| compound | space group | system | functional | remark | result |
|---|---|---|---|---|---|
| MgCd3Te3Se | R3m | - | PBEsol | - | heat of formation -0.5 eV per atom |
| C15 Bi₂Rb | - | - | optB88-vdW | doubtful: the k-mesh, or the interpolation on it, may be too coarse | density of states within about 0.4 eV of the Fermi energy 0.300 states/eV per atom |
| C₂GeHf₄Zn | P6̄m2, No. 187 | titanium replacing hafnium (Ti_Hf) (site 2 of 2), 1/16 substitution | MS1 | doubtful: it includes the strain energy of another functional's geometry | substitutional energy 0.0 eV |
| C₆GaIn₃Tl₄ | Pm, No. 6 | - | PET-MAD-S 1.6 (machine-learned potential) | - | K0 82 GPa |
| Al₆As₅P | C222, No. 21 | neutral vacancy on the arsenic sublattice (V_As) (site 3 of 3), 48-site supercell | HSE06 | - | calculated widest band gap in the vicinity of the Fermi level 0.754 eV; calculated gap between the highest occupied and lowest unoccupied levels 0.599 eV; net μ_spin per cell 1 Bohr magnetons; maximum spin magnetic moment on a single atom 0.065 Bohr magnetons |
| BiGe₅La₈ | I4̄, No. 82 | - | MS-PBEl | doubtful: the cell isn't fully relaxed | density of states within about 0.4 eV of the Fermi energy 0.602 states/eV per atom |
| Ag₅Cu₄ | C2/m, No. 12 | platinum replacing silver (Pt_Ag) (site 2 of 3), 1/20 substitution | r²SCAN | - | density of states within about 0.4 eV of the Fermi energy 0.292 states/eV per atom |
| BeS₂Zn | Cm, No. 8 | - | r²SCAN | - | heat of formation -1.1 eV per atom |
| AgCrP2S6 | P2/c | sheet, 2 layers | r²SCAN | not the ground state | VBM depth below vacuum 6.2 eV |
| BaGa | I4/mmm | (100) surface, 14.6 Å film | LDA | doubtful: it includes the strain energy of another functional's geometry | γ_surf 0.8 J m-2 |
| La2RuPd | Fm-3m | - | r²SCAN | - | a 7.210 Å; mass density 8.600 g/cm3; average nearest-neighbor distance ⟨dNN⟩ 3.122 Å; shortest interatomic distance 3.122 Å |
| ordered Ba₀.₂₅Ca₀.₇₅Se | Imma, No. 74 | - | r2SCAN0 | - | calculated bandgap energy 3.9 eV |
| LaO₄Sb (001) | I4₁/a, No. 88 | 8.7-Å-thick slab | r²SCAN | - | calculated bandgap energy 3.5 eV |
| Cd2Hg3Se3Te2 | Cm | P substituting for Se (site 3 of 3), 1 in 9 | r²SCAN | - | a 7.728 Å; unit-cell parameter b 4.466 Å; length of lattice vector c 18.35 Å; ⟨dNN⟩ (dopant site, 4-fold coordination) 2.482 Å; ΔV/V (per-atom volumes) -1.197 % |
| BaK₂S₄Th | P2/m, No. 10 | neutral barium self-interstitial (Baᵢ), 32-atom cell, chemical potentials of the pure elements | PBEsol | doubtful | energy of formation 0.7 eV |
| MgO₆Ta₂ | C2/m, No. 12 | - | r²SCAN | - | Hill shear modulus 52.21 GPa; E_VRH 137.4 GPa; Voigt-Reuss-Hill Poisson ratio ν_VRH 0.316; longitudinal wave velocity of the polycrystalline aggregate 5.191 km s⁻¹; transverse wave speed cT in a polycrystalline solid 2.695 km s⁻¹; θD from the mean sound velocity 388.2 K |